With HSE06, we obtain for cadmium metaborate (Cccm) (-1.6% [100] uniaxial strain) a calculated E_g (direct) of 4.882 eV.
With optB88-vdW, we obtain for CrB-type tungsten monoboride a density of states N(E) averaged over approximately E_F ± 0.2 eV of 0.407 states/eV per atom and a mean carrier speed at the Fermi energy of 6.524 10⁵ m/s.
Calculations on Mg3Se5TeZn3 (P3m1) with r2SCAN+SOC yield a m_e* of 0.16 m₀.
With r2SCAN+SOC, we obtain for K3WS4 (I-43m) a ΔH_f of -1.1 eV/atom.
With r2SCAN+SOC, we obtain for Al2CuIrRu2 (F222) a V/N of 14 A^3/atom.
Calculations on Si6Ta2Zr (C222) with LDA yield a density of states N(E) averaged over approximately E_F ± 0.2 eV of 0.211 states/eV per atom.
With M11-L, we obtain for CaLiP (P63/mmc) a hole eff. mass (directional harmonic avg.) of 0.404 m₀.
With r2SCAN, we obtain for ordered AgBS0.5TeSe0.5 (C2) a theoretical density of 6.065 g/cc, an avg. NN distance r_NN of 2.222 Å, an a-axis lattice constant of 10.81 Å, a cell length b of 6.259 Å, a length of lattice vector c of 5.612 Å and a conventional unit cell angle β of 119.5 °.
Calculations on ordered Mg0.25Hg0.5Zn0.25O (Cm) with PBEsol+D3(BJ) yield a V/N of 14 A^3/atom.
Calculations on C3Mo2W (Amm2) with LDA yield a density of states N(E) averaged over approximately E_F ± 0.2 eV of 0.194 states/eV per atom.
With PBEsol, we obtain for ZrCuSiAs-type CeCuOSe (P4/nmm) (on the lattice of CeCuOTe) an avg. NN distance r_NN of 2.452 Å and a Se-site bond length averaged over the 4 nearest neighbours of 2.545 Å.
With TM, we obtain for Au3MnS4 (I-42m) a ΔH_f of 0.1 eV/atom.